Q: What does r2SCAN give for PtAl2 (Fm-3m) (fluorite-type structure, in uniaxial strain normal to (100), lateral lattice held) (remark: past the first instability in r2SCAN)?
A: The normal stress σ along the in-plane [010] direction at the highest point of the stress-strain curve (σ > 0 in tension) is 14.7 GPa, the in-plane normal stress σ ⊥ [010] at σ_max (+ for tension) is 14.7 GPa, the smallest aluminum–aluminum separation at maximum stress between atoms that were neighbours at zero strain is 2.95 Å, the longest Al–Al bond length at peak stress (bonds as defined in the unstrained crystal) is 4.37 Å, the shortest Pt–Al bond length at peak stress among bonds present in the unstrained crystal is 3.02 Å and the length of the longest original Pt–Al bond at the stress maximum is 3.02 Å.

Task: estimate the r2SCAN result for titanium aluminide (TiAl) (P4/mmm, #123) (L1₀, in-plane biaxial tension on (110) with εxx = εyy and σzz = 0, z normal to the plane) (remark: past the first instability in r2SCAN).
Answer: normal stress σ along the in-plane [001] direction at the highest point of the stress-strain curve (σ > 0 in tension) 23.4 GPa, in-plane normal stress σ ⊥ [001] at σ_max (+ for tension) 22.4 GPa, smallest titanium–titanium separation at maximum stress between atoms that were neighbours at zero strain 2.58 Å, longest Ti–Ti bond length at peak stress (bonds as defined in the unstrained crystal) 3.43 Å, smallest aluminum–aluminum separation at maximum stress between atoms that were neighbours at zero strain 2.58 Å and longest Al–Al bond length at peak stress (bonds as defined in the unstrained crystal) 3.43 Å